Calculated properties

Compound; Space group; Case; Functional; Formation energy per atom [eV per atom]; expt.
CuNi2Ti; Pmmn; -; r2SCAN+rVV10; -0.3; -
TlTeS; P21/c; -; r2SCAN+rVV10; -0.2; -
Mo9Se11; P6_3/m; -; r2SCAN meta-GGA; -0.6; -
La2O5Sn; Pnma; -; HSE06 hybrid DFT; -2.9; -
Ag2HgSiTe2S2; C2; -; r2SCAN+rVV10; -0.2; -
Mn7Na32O32Ti; P1; -; r2SCAN+U; -1.8; -
zinc blende cadmium telluride; -; spin polarisation off; r2SCAN+rVV10; -0.5; CdTe (zincblende, F-43m): formation enthalpy -22.1 kcal/mol
GeRu6V5; P2/m; -; r2SCAN meta-GGA; -0.4; -
ordered Ge0.0625Si0.9375; P1; -; HSE06 hybrid DFT; 0.0; -
Ag3Ga5La2; P-4m2; -; DFT (PBEsol); -0.5; -
Al15InN16O16Zn16; Cm; spin polarisation off; r2SCANh; -1.7; -
Bi16Cs20N; Pm; spin polarisation off; r2SCAN+rVV10; -0.5; -